Ag2AlBSe4 (space group I-4, tetragonal) was studied in DFT (r2SCAN), where its one-third of the trace of the high-frequency dielectric tensor equals 7.026 and its n_avg (long-wavelength limit, mean over directions) equals 2.651.
AgGa3P2Se2 (space group P-4m2, tetragonal) was studied in DFT (r2SCAN) (remark: doubtful), where its average κ_L at 300 K equals 2.301 W/(m K), its lattice thermal conductivity κ_⊥ (normal to c) at 300 K equals 2.994 W/(m K), its c-axis phonon thermal conductivity κ_ph at T = 300 K equals 0.916 W/(m K) and its mean κ_lat of the monoisotopic crystal at T = 300 K equals 2.327 W/(m K).